formula & space group & system & method & remark & orientationally averaged effective hole mass (harmonic average) [m_0] \\
\hline
monoclinic Ga$_{7}$P$_{2}$As$_{3}$Sb$_{2}$ & Cm, monoclinic & at a pressure of 2 GPa & PBEsol & doubtful: the gap is so narrow that the bands may be inverted & 0.213 \\